LiAl7 (Fm-3m) by anisotropic Eliashberg theory in PBEsol -> anisotropic Eliashberg T$_{c}$ 0.6 K
Th3P4-type La$_{3}$S$_{4}$ by anisotropic Eliashberg theory in PBEsol -> anisotropic Eliashberg T$_{c}$ 13.7 K; vs experimental value: superconducting temperature 8.3 K
ScTi4N5 (I4/mmm) by anisotropic Eliashberg theory in PBEsol -> anisotropic Eliashberg T$_{c}$ 8.9 K
P$_{5}$Sc$_{4}$Zr (P6$_{3}$/mmc, No. 194) by anisotropic Eliashberg theory in PBEsol -> anisotropic Eliashberg T$_{c}$ 2.2 K